ωB97M-V/SMD//B3LYP-D4 run on first transition state in the aqueous cleavage of the B-O bond of B(OH)F-OSi(OH)3 (a cluster model of borosilicate glass) by H3PO4 with H3O⁺, 3 further explicit waters, etchant at 1 mol/L, its parts already together, associative path; at this point: B-O forms finished: WBI(B–O_leaving) = 0.92, IAO charge on the central B atom = 1.00 e, partial charge on the leaving oxygen from intrinsic atomic orbital analysis = -0.87 e, Wiberg bond order (WBO) of the forming boron–oxygen bond = 0.26
ωB97M-V/SMD//B3LYP-D4 run on the second intermediate in the aqueous cleavage of the B-O bond of B(OH)F-OSi(OH)3 (a cluster model of borosilicate glass) by HF with H3PO4, 3 further explicit waters, etchant at 1 mol/L, its parts already together, associative path; at this point: adduct finished: WBI(B–O_leaving) = 0.85, IAO charge on the central B atom = 1.03 e, partial charge on the leaving oxygen from intrinsic atomic orbital analysis = -0.90 e